Calculated properties

formula & symmetry & system & measured & method & remark & result \\
\hline
N1 O1 Ti6 & P-31c & - & - & LDA & - & N(E) within ~0.4 eV of EF 0.757 states/eV per atom \\
ordered Sn0.125Ge0.3125Si0.5625 & P1 & point defect Ga(Sn) (next to 2 Ge and 2 Si), 1 in 4 & - & mBJ & - & theoretical width of the largest electronic gap close to EF 0.494 eV; theoretical highest occupied to lowest unoccupied eigenvalue gap 0.000 eV \\
Bi2 Ca5 O2 & P4/mmm & - & - & SCAN & - & volume 24 Å^3/atom \\
SmScSi & I4/mmm & - & - & r2SCAN & - & magnetic moment 2.0 μ_B/atom \\
C3 Nb2 V2 & C2/m & - & - & SOGGA & - & N(E) within ~0.2 eV of EF 0.523 states/eV per atom \\
Mg1 O10 P2 V2 & C2/m & neutral point defect Va(O) (site 1 of 4), 30-atom cell, from the pure elements & - & HSE06 & doubtful: it includes the strain energy of another functional's geometry & E_f 3.6 eV \\
Ba1 Cu1 Ga4 Pt2(10-10) surface & R-3m & 3.7 Å film & - & PBEsol & - & N(E) within ~0.2 eV of EF 0.547 states/eV per atom \\
Au2 Ca1 Si2(100) surface & I4/mmm & 12.9 Å film & - & TM & - & work function 4.3 eV \\
Cd2 Mg1 S2 Se1(100) surface & Imm2 & 8.3 Å film & - & r2SCAN & - & theoretical minimum direct band gap 2.450 eV \\
YS & - & (001) film, about 11 Å thick & - & r2SCAN & - & N(E) within ~0.2 eV of EF 0.496 states/eV per atom \\
La3 Pd4 Zn4 & C2/m & point defect Pt(Pd) (next to 3 La and 6 Zn), 1 in 12 & - & OFR2 & - & N(E) within ~0.4 eV of EF 0.549 states/eV per atom \\
Ca1 Mg2 O8 P2 & P-3 & - & - & MACE-MPA-0 (machine-learned potential) & - & Hill-averaged shear modulus GH 31.05 GPa; Hill Young's modulus EH 82.32 GPa; elastic stiffness constant C11 128.6 GPa; elastic stiffness constant C12 54.08 GPa; elastic stiffness constant C13 55.45 GPa; elastic stiffness constant C33 121.5 GPa \\
Al1 B1 N1 P1 & Pmc2_1 & neutral point defect B(Al), 64-atom cell & - & HSE06 & - & theoretical width of the largest electronic gap close to EF 1.688 eV; theoretical highest occupied to lowest unoccupied eigenvalue gap 1.688 eV \\
Cd2 P2 Ra1(11-20) surface & P-3m1 & 4.4 Å film & - & N12-SX & - & theoretical minimum direct band gap 1.619 eV \\
As2 Au3 Ba6 P1 & Immm & - & - & PBEsol & - & E_form -0.9 eV/atom \\
MoRu2Al & - & (110) film, about 8 Å thick & - & r2SCAN & - & work function 4.8 eV \\
Au1 S2 Tl1(100) surface & P4/mbm & 3.7 Å film & - & PBEsol & - & γ_surf 0.2 J m-2 \\
triclinic La2W2O9 & - & - & formation enthalpy -3707 kJ/mol & r2SCAN+rVV10 & doubtful: it includes the strain energy of another functional's geometry & E_form -3.1 eV/atom \\
wakefieldite (YVO4) & - & point defect Ir(Y), 1 in 6 & - & PBEsol & - & substitutional energy 10.8 eV \\
Mg4IrPdGe2 & P-6m2 & neutral Mg vacancy (next to 3 Ge, 1 Ir, 4 Mg and 3 Pd), 32-atom cell & - & HSE06 & - & N(E) within ~0.4 eV of EF 0.194 states/eV per atom \\
C1 In1 Y2 Zr1 & P4/mmm & point defect Zn(In), 1 in 6 & - & r2SCAN & - & N(E) within ~0.4 eV of EF 0.415 states/eV per atom \\
Bi2 Se6 Sr3 & R-3m & neutral point defect Vac(Se) (next to 6 Sr), 33-atom cell, from the pure elements & - & PET-OMat-S+D3(BJ) (machine-learned potential) & - & E_f 4.4 eV \\
ordered Ba2Hf0.5Zr0.5O4 & Cmmm & - & - & ωB97X & doubtful: it includes the strain energy of another functional's geometry & energy relative to the composition-weighted average of Ba2ZrO4 and Ba2HfO4 in their I4/mmm forms -0.056 meV/atom \\
Au1 Ni1 Pd2(10-10) surface & R-3m & 7.9 Å film & - & HISS & doubtful: the cells may be in different spin or electronic states, so their differences needn't come from the stated change & N(E) within ~0.2 eV of EF 0.250 states/eV per atom; spin polarization near the Fermi level -18.32 %; maximum atom-resolved spin moment 1.567 μB \\